Simulation summary

| Compound | Case | Method | Remark | Result |
|---|---|---|---|---|
| an interstitial O2 molecule in amorphous In-Ga-Zn oxide (In:Ga:Zn = 1:1:2) | at a site beside a void where it rests at charge 0 as a triplet O2 molecule, with O bonded to no metal, and O bonded to no metal | HSE06 hybrid DFT | a learned potential made the glass; not checked against measurements, and a related check on crystals missed; one site in one model; includes a lasting rearrangement of the glass | transition level ε(-1/-2) measured down from the CBM 0.50 eV |
| monoclinic ZrO2 | complex of Hf on the Zr site and N on the O site (Hf_Zr–N_O), charge 0, spin 1/2, on the O site with 3 Zr at a mean 2.09 Å, about C1 symmetry, nucleus: O with 3 Zr at 2.04 to 2.17 Å, 2.79 Å from the atom with the most spin | r2SCAN on HSE06 geometries | this charge is never the stable one; the sign means little, as η is near 1 | ¹⁷O NQCC -0.80 MHz |
| rock salt AlN with As on 4.17% of the anion sites | stress-free, Al48N46As2 cell | DFT-LDA | the same calculation in r2SCAN+rVV10 missed its lab check | total energy relative to the wurtzite structure 320.5 meV per formula unit |
| gaseous Hf(NMe2)(OEt) | name: (dimethylamido)(ethoxo)hafnium | G0W0@ωB97X-D3(BJ)//ωB97X-D3(BJ) | not checked against measurements | binding energy of occupied level 13, counted from the highest, with levels of like energy grouped 16.2 eV; binding energy of occupied level 14, counted from the highest, with levels of like energy grouped 20.2 eV; binding energy of occupied level 15, counted from the highest, with levels of like energy grouped 23.0 eV; binding energy of occupied level 16, counted from the highest, with levels of like energy grouped 24.0 eV; binding energy of occupied level 17, counted from the highest, with levels of like energy grouped 27.2 eV; binding energy of occupied level 18, counted from the highest, with levels of like energy grouped 30.1 eV |